Computed values

At the r²SCAN level, TaNb3Mn8AlSn3 (Pm-3m) shows a bulk modulus B0 of 119 GPa. At the r²SCAN level, MgZn3O4 (I-42m) shows a bulk modulus B0 of 143 GPa. At the PBEsol+DMFT at 600 K with a fixed double counting, paramagnetic level, LiFe2Pd3Al6 (P-3m1) (double counting: fixed, bands: pbesol, kelvin: 600) shows an Eg (DMFT, paramagnetic) of 0.0 eV, an effective mass enhancement from dynamical mean-field theory of 2.14, a γ per formula unit (DMFT) of 28.6 mJ/(mol K²), a maximum single-axis long-lived local moment of the paramagnetic phase from DMFT of 0.78 μ_B and a largest unscreened (instantaneous) local moment along one axis within DMFT of 1.81 μ_B. At the r²SCAN level, Ba2ZnZrS5 (Cm) shows a net magnetization of 0.0 μ_B/atom. According to r²SCAN, Fe3IrCd (C2/m) (remark: the magnetic order is undecided) has a net magnetization of 1.9 μ_B/atom. At the r²SCAN level, Mg2NbN3 (Cmc2_1) shows a bulk modulus B0 of 125 GPa. When MnMoO4 (C2/m) is measured, the formation enthalpy is -290.7 kcal/mol (298 K). At the r²SCAN level, wolframite-type manganese molybdate (P2/c) shows a ΔHf of -2.2 eV/atom. According to r²SCAN, a (11-20) slab of CoTcO3 (R3c) has a surface energy of 1.6 J m-2. According to r²SCAN+rVV10, ScIn5S4 (C2/m) has an average volume per atom of 25 Å3/atom. As measured, GaTe (C2/m) has a formation enthalpy of -78.8 kJ/mol (298 K, calorimetry). At the r²SCAN+rVV10 level, beta-gallium telluride (spin-unpolarized) shows a ΔHf of -0.4 eV/atom. Experiment gives MgF2 (P42/mnm) a cohesive energy of 363.7 kcal/mol (298 K). Experiment gives MgF2 (sellaite, P42/mnm) a density of 3.18 g/cm³. At the r²SCAN level, magnesium fluoride (Cmcm) shows a D_calc of 2.70 g/cm^3, an energy above the convex hull of competing phases of 169 meV atom⁻¹ and a cohesive energy of 4.82 eV/atom. At the r²SCAN level, Mn2AuGa (I4/mmm) shows a ΔHf of -0.2 eV/atom.